| Compound | Space group | System | Method | Remark | Result |
|---|---|---|---|---|---|
| gas-phase ion-pair formation e⁻ + SiF3(acac) → SiF2(acac)⁺ + F⁻ + e⁻ | - | acac: acetylacetonato | PBE0-D3(BJ)//ωB97X-D3(BJ) | not checked against measurements | thermochemical threshold at 0 K 7.94 eV |
| amorphous In-Ga-Zn-O (In:Ga:Zn = 3:1:1) | - | Ga atom (neighbours O at 1.80, 1.85 and 1.85 Å; nearest metal In at 3.02 Å; 1.98 Å from the defect) at an O vacancy (charge +1; the missing O was bonded to 3 In and 1 Ga; nearest metals In at 1.9 Å, Ga at 2.0 Å, In at 2.7 Å, In at 2.7 Å and In at 3.6 Å) | HSE06 on r²SCAN geometries | a learned potential made the glass; this form is never the stable one in HSE06 | site-projected s spin magnetisation (PAW sphere) 0.024 electrons; α minus β p-electron population in the atom's PAW sphere 0.047 electrons; d contribution to the atomic spin moment inside the PAW sphere 0.014 electrons |
| β-Si3N4(0001) with 6.0 OH and 6.0 NH per nm² | - | reaction N-H* + MoOF4 → N-MoOF3* + HF, 1.50 nm² cell | rev-vdW-DF2//r²SCAN+rVV10 | r2SCAN+rVV10 missed its lab check on barriers; a lower path may exist; the slab has a lower form | energy of the transition state with respect to the separated reactants 1.39 eV |
| Al2O3 on InP(001) with In termination | - | O atom (bonded to 1 Al at 1.76 Å and 1 In at 2.14 Å with an angle of 103°; 0.2 Å into the amorphous Al2O3 from the interface) in a stack | PBEsol ΔSCF on HSE06 geometries | atoms' shifts narrowly missed their lab check; one small model of the interface | oxygen 1s binding energy minus its average over the interior of the amorphous Al2O3 layer -1.31 eV; initial-state contribution to the O 1s core-level shift relative to the mean line inside the amorphous Al2O3 -0.01 eV; core-hole screening contribution to the O 1s shift with respect to the average line in the interior of the amorphous Al2O3 -1.30 eV |
| gas-phase GeH3⁺ formation via e⁻ + Zr(GeH3)Cl3 → ZrCl3 + GeH3⁺ + 2e⁻ | - | - | PBE0-D3(BJ)//ωB97X-D3(BJ) | not checked against measurements | thermochemical threshold at 0 K 10.33 eV |
| amorphous SiO2 with 4.1 OH per nm² | - | MoCl5 adsorbed on a full inhibitor layer of pinacolborane (bound by HBpin + H* → BC6H12O2* + H2; 2.8 per nm²), 1.45 nm² cell, gas at 10 Pa | transition-state theory on HSE06-D3(BJ)//r²SCAN+rVV10 | not checked against measurements; one patch of a glass that a learned potential made; the reference layer relaxed to a lower form; the slab has a lower form; with estimated vibrations | log10 of the equilibrium site occupancy (fraction of sites) by the intact molecule at 400 °C, neglecting reactions -7.9 |
| free pair of neutral bromine and technetium atoms | - | lowest electronic state found, relative to the separated-atom limit | scalar-relativistic PBE0 | not checked against measurements | energy relative to the separated atoms at R = 1.3 Å 46.31 eV; energy relative to the separated atoms at R = 1.4 Å 29.26 eV; energy relative to the separated atoms at R = 1.5 Å 18.02 eV; energy relative to the separated atoms at R = 1.6 Å 10.23 eV; energy relative to the separated atoms at R = 1.8 Å 1.681 eV; energy relative to the separated atoms at R = 2 Å -1.849 eV |
| 1,4-di-tert-butyl-1,4-diazabutadiene adsorbed on bare Cu(111) | - | 0.67 intact molecules per nm² | vdW-DF2 | - | minimum N-Cu distance between adsorbate N and surface Cu 2.13 Å |
| Al2O3 (amorphous) | - | one H2 molecule, at one cell's limiting aperture, a ring window of 5 Al and 5 O atoms, centered 1.77 Å from the closest atom of the undeformed glass, nearest contact H–O 1.76 Å | r²SCAN on r²SCAN+rVV10 geometries | not checked against measurements; a learned potential made the glass | overall permeation barrier along the optimal minimum-energy path (MEP) through the glass, referenced to the isolated gas species 1.57 eV; migration barrier from the lowest-energy site to the highest saddle point on the most favorable path through the glass 1.51 eV |
| m-hafnium(IV) oxide | - | oxygen divacancy (V(O)–V(O)), charge +1, spin 1/2, on the O site with 4 Hf at a mean 2.20 Å and the O site with 3 Hf at a mean 2.08 Å, about C1 symmetry, nucleus: Hf with 6 O at 2.04 to 2.22 Å, 6.28 Å from the atom with the most spin | PBEsol on HSE06 geometries | - | N↑ − N↓ in the atom's Voronoi cell 0.078 electrons |
| bond scission in SiCl2SiCl3* giving SiCl3* and SiCl2* on C49-TiSi2(021) terminated by Si atoms (lattice constants a < c < b) | - | - | harmonic transition-state theory on rev-vdW-DF2 | this method missed its lab check on barriers | log10 of the forward rate constant in s⁻¹ at 200 °C 6.9; log10 of the forward rate constant in s⁻¹ at 300 °C 7.9; log10 of the forward rate constant in s⁻¹ at 400 °C 8.6; log10 of the reverse rate constant in s⁻¹ at 300 °C, per site at unit coverages 2.4 |
| wurtzite GaN with Y on 33.3% of the cation sites | - | (0001) film at +3% biaxial strain, one quasi-random Ga32Y16N48 cell, single domain | LDA | not checked against measurements | 33 component of the piezoelectric stress tensor e 2.38 C/m²; 31 component of the piezoelectric stress tensor e -0.51 C/m²; 15 component of the piezoelectric stress tensor e -0.19 C/m²; piezoelectric stress constant e31,f of a clamped thin film -1.80 C/m² |
| Ru (0001), bare | - | reaction FC6H4NH2 → C6H5FN* + H* (by C-H scission), slab cell with a surface area of 1.01 nm² | rev-vdW-DF2//r²SCAN+rVV10 | r2SCAN+rVV10 missed its lab check on barriers | Ea from the adsorbed state 0.88 eV; energy of the transition state with respect to the separated reactants -2.02 eV |
| aqueous-phase hydrolysis of the Ge-Si linkage by water in the GeH(GeH3)2-SiH3 cluster representing SiGe | - | neat H₂O, direct path not via an adduct, 3 added explicit H₂O | LC-ωPBE-D3(BJ)/SMD//B3LYP-D4 | this method missed its lab check | Gibbs free energy of association of the separated reactants into the reactant complex at 25 °C 18.7 kJ mol⁻¹; ΔG‡ of the first step (concerted Ge–O formation and Ge–Si cleavage) measured from the separated reactants at 25 °C 215.9 kJ mol⁻¹; ΔG(separated reactants → intermediate) at 25 °C, with the bond cleaved and a new substituent on the central atom 195.0 kJ mol⁻¹; G(product complex) − G(separated reactants) at 25 °C 35.1 kJ mol⁻¹ |
| Mo in place of one Co atom 0.9 Å below the Co/Si-terminated CoSi(100) surface | - | - | rev-vdW-DF2 | this method missed its lab check on pure metals | energy of the impurity at this site relative to the same kind of site 4.3 Å deep (negative means more stable here) -0.88 eV |
| TiSi | Pnma | interstitial H, most stable site, H next to 4 Ti and 4 Si, H taken from H2 gas | r²SCAN | not checked against measurements | dissolution energy neglecting zero-point vibrations 0.22 eV; heat of solution with zero-point correction 0.26 eV |
| P-doped 3C-SiC (F-43m, 7.6×10²⁰ cm⁻³, 1.56% of Si sites substituted) | - | neutral dopants arranged periodically, fixed undoped r2SCAN cell, without spin-orbit interaction | LAK on r²SCAN geometries | the same calculation in HSE06 missed its lab check | calculated band gap change of the undoped host at the same electron concentration in a jellium background -0.025 eV; Drude effective mass of the pure host with as many conduction electrons on a homogeneous positive background 0.350 mₑ; unscreened plasma energy Ep of the undoped host with an equal conduction-electron density on a uniform positive background 1.72 eV |
| InP (F-43m) with C on 3.12% of the P sites (6.1×10²⁰ cm⁻³) | - | periodic array of neutral dopants, at the undoped r2SCAN+rVV10 lattice, no spin-orbit coupling | LAK on r²SCAN geometries | not checked against measurements | height of the valence-band maximum (VBM) above the Fermi energy 0.159 eV; depth of the Fermi level below the CBM 1.632 eV |
| zincblende gallium monoarsenide | - | niobium on the gallium site (Nb(Ga)), charge state 0, 2 unpaired spins | r²SCAN | - | separation between the niobium atom and each of its 4 nearest arsenic atoms 2.54 Å; radial force constant kr between Nb and each of its 4 nearest As neighbours 8.4 eV/Å² |
| indium-doped wurtzite Al0.75Sc0.25N (16.7% of cation sites) | - | fully relaxed, single Al28Sc12In8N48 SQS | r²SCAN+rVV10 | - | static dielectric tensor component ε11 = ε22 at constant strain (3 ∥ c) 9.59; static dielectric constant along c at fixed strain 12.15 |
| bare NiSi(010), in the setting Pnma, whose b is the shortest axis | - | Cl atom (bonded to Ti, and to Ni of the surface) of intact adsorbed TiCl4, coverage 0.89 per nm² | r²SCAN ΔSCF on r²SCAN+rVV10 geometries | its lab check passed, but had no case like this; the thin slab distorts; the surface is metastable, as it has a lower form; may be in another magnetic state; at best metastable, as a reacted form is lower | chlorine 2p3/2 electron binding energy below the Fermi level after calibration against a single experimental peak 198.30 eV |
| Ti-substituted InGaZnO4 (R3m, 11.1% of the Zn sublattice, 1.4×10²¹ cm⁻³) | - | ordered uncharged dopants in a crystal with separate gallium and zinc layers, r2SCAN-optimized lattice of the undoped material, spin-orbit effects ignored | TASK on r²SCAN geometries | the same calculation in HSE06 missed its lab check | calculated band gap change of the undoped host at the same electron concentration in a jellium background -0.034 eV; blue shift of the absorption edge of the undoped host at the same electron concentration in jellium 1.244 eV; Drude effective mass of the pure host with as many conduction electrons on a homogeneous positive background 0.473 mₑ; unscreened plasma energy Ep of the undoped host with an equal conduction-electron density on a uniform positive background 1.99 eV |
| Si4O5N2 (amorphous) | - | one NH3 molecule, at one cell's bottleneck, in a ring of 7 Si, 2 N and 5 O atoms, centred 1.79 Å from the nearest atom of the undisturbed glass, closest contact N to Si 1.80 Å | PBE0-D3(BJ) on r²SCAN+rVV10 geometries | not checked against measurements; a learned potential made the glass; bonds of the glass change | overall permeation barrier along the optimal minimum-energy path (MEP) through the glass, referenced to the isolated gas species 1.00 eV; migration barrier from the lowest-energy site to the highest saddle point on the most favorable path through the glass 2.03 eV |
| Pd7Ga3 | C2/m | r2SCAN-optimized geometry with lattice parameters b < c < a | PBEsol + Boltzmann transport with a constant mean free path | the same calculation in r2SCAN missed its lab check; so anisotropic that a polycrystal's value can lie far from the mean | 295 K ordinary Hall coeff. (low field, avg. over directions, − for electrons, + for holes) 0.624 ×10⁻¹⁰ m³/C |
| W (110), bare | - | reaction HfCp(NMe2)3 → C11H22HfN3* + H* (by C-H scission; HfCp(NMe2)3 = (cyclopentadienyl)tris(dimethylamido)hafnium) at a full inhibitor layer of 2,2,6,6-tetramethyl-3,5-heptanedione (enol) (bound by Hthd → C11H19O2* + ½ H2; 1.3 per nm²), slab cell with a surface area of 1.48 nm² | r²SCAN+rVV10 | not checked against measurements; a product has no bond to the surface, and might desorb | final-state energy with products adsorbed, relative to reactants at infinite separation -0.03 eV |
| the second intermediate in the aqueous cleavage of the Si-Ge bond of SiH3-GeH3 (a cluster model of SiGe) by F⁻ | - | 3 further explicit waters, etchant at 1 mol/L, associative path; at this point: with the bond broken and a new group on the center | ωB97M-V/SMD//B3LYP-D4 | - | Si(central)–Ge(leaving) Wiberg index 0.07; q_IAO(central Si) 1.01 e; IAO-derived partial atomic charge on the Ge being displaced -0.33 e; WBI(Si–F, new bond) 0.54 |
| BF3 on an unpassivated rutile TiO2(110) surface | - | 0.87 intact molecules per nm² | r²SCAN+rVV10 | at best metastable, as a reacted form is lower in r2SCAN+rVV10 | deformation energy of the surface 0.82 eV; distortion energy of the adsorbate, E_dist,ads 1.92 eV; interaction energy of the deformed adsorbate and surface -3.89 eV; E_ads,nl (nonlocal dispersion part of the adsorption energy) -0.30 eV; change in zero-point vibrational energy on adsorption 0.04 eV; highest harmonic vibrational frequency of the adsorbate 1310 cm-1 |
| Al(N(CH3)2)(C2H5)* decomposition to Al(N(CH3)2)* and C2H5* on aluminum-terminated Al3Ti(110) | - | - | rev-vdW-DF2 | - | breaking Al-C bond distance at the TS 2.86 Å; abs(ν_imag) at the TS, rigid slab 23 cm-1; net charge on the adsorbate at the saddle point (Bader partitioning) -0.82 e; zero-point energy correction to the forward activation energy -0.05 eV |
| Ru(CO) + PF3 dissociation channel of the isolated Ru(CO)(PF3) molecule | - | - | PBE0-D3(BJ)//ωB97X-D3(BJ) | not checked against measurements; a ground state's spin is unsure | BDE(0 K) 1.67 eV |
| gas-phase dissociative ionization e⁻ + HNEt2 → NEt2⁺ (rearranged) + H + 2 e⁻ | - | parent molecule: diethylamine | B2GP-PLYP-D3(BJ)//ωB97X-D3(BJ) | this method's mean absolute error is over its lab check's limit | thermochemical threshold at 0 K 8.94 eV |
| triply charged cation [Bi(C6H5N3)(H2O)7]³⁺ in water | - | dodecahedral, singlet, ligand bound by 1 ring N, protonated at ring N; ligand, in any protonation state: benzotriazole | B3LYP-D4/C-PCM with 12 explicit outer waters | - | mean bismuth–ring nitrogen bond length 2.596 Å; mean Bi–O(water) bond distance 2.537 Å; H-bond count with outer waters (solute as donor) 12; number of H-bonds accepted by the solute from the outer waters 5 |
| reaction of [Co(H2O)6]²⁺ with NH3 in water to give [Co(NH3)(H2O)5]²⁺ and H2O | - | - | LC-ωPBE-D3(BJ)/SMD//B3LYP-D4 with no outer waters | the same calculation in ωB97M-V/SMD missed its lab check; the method's mean absolute error on like measurements is 8.8 log units | log10 K_assoc at T = 25 °C 5.8 |